Q: What does EV93 give for the (010) surface plane of Sr4Ag (space group Fdd2, orthorhombic) (7.5 Å slab)?
A: The density of states within about 0.2 eV of the Fermi level is 0.985 states/eV per atom.

Task: estimate the r²SCAN result for the (110) surface plane of cubic Li2S (16.1 Å slab).
Answer: electron affinity 1.7 eV

Task: estimate the HSE result for the (110) surface plane of Hf2Zr2VN5 (space group C2/m, monoclinic) (11.9 Å slab) (remark: doubtful: it includes the strain energy of another functional's geometry).
Answer: surface energy 2.8 J/m²

Q: What does HSE give for Cs2AcBiTe4 (space group P2/m, monoclinic)?
A: The calculated band gap is 2.1 eV.

Task: estimate the PBEsol+DMFT result for the (11-20) surface plane of MnRhAs (space group P6_3mc, hexagonal) (6.0 Å slab).
Answer: largest lasting moment of a d shell in the paramagnet 3.763 μB and largest instantaneous moment of a d shell 3.891 μB

Q: What does HSE give for the (10-10) surface plane of Ba5Ca (space group P-62m, hexagonal) (6.4 Å slab)?
A: The calculated band gap is 0.0 eV.

Q: What does HISS give for the (100) surface plane of ThP2S6 (space group P4_2/m, tetragonal) (13.9 Å slab) (remark: doubtful: it includes the strain energy of another functional's geometry)?
A: The surface energy is 0.4 J/m².

Task: estimate the DFT-LDA result for a neutral S vacancy in NiTeS2 (space group R-3m, rhombohedral) (28-atom cell, chemical potentials of the pure elements) (remark: doubtful: it includes the strain energy of another functional's geometry).
Answer: formation energy 1.1 eV

Q: What does r2SCAN+SOC give for a neutral interstitial N atom in La2Au4Ga3Si (space group P-4m2, tetragonal) (30-atom cell, chemical potentials of the pure elements) (remark: doubtful: it includes the strain energy of another functional's geometry)?
A: The formation energy is -0.1 eV.

Q: What does GGA-PBEsol give for Mo substituting for Ge in Hf3Ge2 (space group P4/mbm, tetragonal) (1-in-12 replacement)?
A: The substitution energy is 3.1 eV.

Q: What does r²SCAN give for Pb substituting for In in ordered In0.25Ga0.75As (space group P3m1, trigonal) (1-in-4 replacement)?
A: The substitution energy is 1.5 eV.

Q: What does HSE give for the (110) surface of MgPtAgGa (space group F-43m) (6.7 Å film)?
A: The work function is 4.3 eV.

Task: estimate the PET-OMAD-S (machine-learned potential) result for a neutral Te vacancy (4-fold site) in Sc3Te4 (space group Pbam, orthorhombic) (Sc-rich limit, 28-atom supercell).
Answer: formation energy 1.2 eV

Q: What does HSE give for the (11-20) surface plane of CeGa2 (space group P6/mmm, hexagonal) (6.3 Å slab) (remark: doubtful)?
A: The work function is 4.0 eV.

Q: What does GGA-PBEsol give for LaPt3Au (space group Imm2, orthorhombic)?
A: The volume is 19 Å³ per atom.

Task: estimate the HISS result for the (010) surface of LiC2HO2 (space group P-1) (9.4 Å film).
Answer: calculated band gap 5.2 eV

Q: What does HSE give for the (100) surface of Ni4ZnO5 (space group C2/m) (8.5 Å film) (remark: not the ground state)?
A: The ionization potential is 7.4 eV.

Task: estimate the r²SCAN result for Mn substituting for Pt in RhPtNiGa (space group F-43m, cubic) (1-in-8 replacement).
Answer: lattice constant a 5.974 Å, mean distance from the doped site to its 8 nearest neighbours 2.558 Å and change in volume per atom -0.101 %

Task: estimate the HSE result for Ca2MnV2O8 (space group C2/m).
Answer: formation energy -2.7 eV per atom

Task: estimate the GGA-PBEsol result for P substituting for Te (next to 2 Cu and 2 Zr) in Cu2ZrTe3 (space group C2/m, monoclinic) (1-in-12 replacement) (remark: doubtful: it relaxed to a cell whose proportions differ from the given one's by over 8%).
Answer: density of states within about 0.4 eV of the Fermi level 0.257 states/eV per atom

Task: estimate the r²SCAN result for the (11-20) surface plane of MgScAu2 (space group P6_3/mmc, hexagonal) (11.3 Å slab).
Answer: mean distance to the nearest neighbour 2.744 Å, distance between the film's outermost nuclei 9.275 Å and shortest distance between two atoms 2.683 Å

Q: What does HSE give for a neutral Ti-on-Ru antisite defect (next to 2 Al and 6 Ti) in Ti2Ru3RhAl2 (space group Pmm2, orthorhombic) (32 atoms/cell)?
A: The density of states within about 0.4 eV of the Fermi level is 0.257 states/eV per atom.

Task: estimate the DFT-LDA result for the (110) surface plane of LaRhGe (space group C2/m, monoclinic) (8.2 Å slab).
Answer: density of states within about 0.2 eV of the Fermi level 0.884 states/eV per atom

Task: estimate the r²SCAN result for the (010) surface plane of HfFeB4 (space group Cmmm, orthorhombic) (9.0 Å slab).
Answer: mean distance to the nearest neighbour 1.914 Å, distance between the film's outermost nuclei 7.731 Å and shortest distance between two atoms 1.708 Å

Q: What does r2SCAN+rVV10 give for PdCuIn4 (space group P4/mmm, tetragonal) (remark: doubtful)?
A: The density of states within about 0.4 eV of the Fermi level is 0.340 states/eV per atom.

Q: What does r2SCAN+D3(BJ) give for PtBr2I2 (space group Cmmm)?
A: The calculated widest gap near the Fermi level is 0.425 eV and the calculated gap between filled and empty levels is 0.425 eV.

Task: estimate the HSE result for Sn substituting for Ga (5-fold site) in KGa3 (space group F222) (1 in 18) (remark: doubtful: the k-points may have missed a band edge, or a crossing of bands).
Answer: calculated widest gap near the Fermi level 0.324 eV

Q: What does r²SCAN give for a neutral K interstitial in K2MnSe2 (space group Ibam) (30-atom cell) (remark: not the ground state; doubtful: the moment doesn't fit the electron count, so bands are partly filled on this k-mesh)?
A: The net spin moment of the cell is 29.11 μB and the largest spin moment on one atom is 4.395 μB.

Task: estimate the GGA-PBEsol result for Al5As3Se3 (space group Pmm2, orthorhombic).
Answer: shear modulus (Hill average) 25.94 GPa, Young's modulus (Hill average) 66.02 GPa, Poisson's ratio (Hill average) 0.272, longitudinal speed of sound in a polycrystal 4.689 km/s, transverse speed of sound in a polycrystal 2.623 km/s and elastic Debye temperature 301.9 K

Task: estimate the vdW-DF-cx result for the neutral Sr self-interstitial in Sr2MgIn7 (space group P-4m2, tetragonal) (40 atoms/cell).
Answer: density of states within about 0.4 eV of the Fermi level 0.346 states/eV per atom

Q: What does PET-OMat-S (machine-learned potential) give for Br substituting for Te in CuInSTe (space group Cc) (1 in 8)?
A: The substitution energy is -0.1 eV.

Q: What does DFT-LDA give for a neutral Zr vacancy (16-fold site) in Zr4SiC2 (space group P21/m) (28-atom cell, from the pure elements) (remark: doubtful: it includes the strain energy of another functional's geometry)?
A: The formation energy is 4.7 eV.